Calculated properties

ordered Sr₀.₅Ca₀.₅HfO₃ [No. 148] | DFT (r2SCAN) | shear modulus: 59 GPa | Young's modulus: 155 GPa
Ba₃Sc₁₀Ru₈ intermetallic [No. 123] | DFT (r2SCAN) | shear modulus: 18 GPa | Young's modulus: 46 GPa
Mn₂FeRh₃PdIn [No. 31] | DFT (r2SCAN) | shear modulus: 76 GPa | Young's modulus: 200 GPa
Rh [No. 194] | DFT (r2SCAN) | shear modulus: 148 GPa | Young's modulus: 377 GPa [lab value: Rh (Fm-3m): Young's modulus = 378.54 GPa; Rh (fcc, Fm-3m): shear modulus = 150 GPa (293 K)]
Bi₂GeTeO₈ [No. 13] | DFT (r2SCAN) | shear modulus: 71 GPa | Young's modulus: 178 GPa
potassium tantalum tungsten antimonide (KTa₃₀W₄Sb₄) [No. 123] | r²SCAN+rVV10 | shear modulus: 43 GPa | Young's modulus: 113 GPa
GdAg9Au17 [Imm2] | DFT (r2SCAN) | shear modulus: 21 GPa | Young's modulus: 59 GPa
Sc₃Mg₈Al intermetallic [No. 164] | DFT (r2SCAN) | shear modulus: 27 GPa | Young's modulus: 68 GPa
marcasite-type RuP₂ [No. 58] | DFT (r2SCAN) | shear modulus: 152 GPa | Young's modulus: 365 GPa
In8Al8SbAs15 [P2221] | r²SCAN+rVV10 | shear modulus: 35 GPa | Young's modulus: 90 GPa
lithium tantalum telluride (LiTaTe₂) [No. 194] | r²SCAN+rVV10 | shear modulus: 39 GPa | Young's modulus: 95 GPa
HgIn₂GeN₄ [No. 121] | DFT (r2SCAN) | shear modulus: 61 GPa | Young's modulus: 160 GPa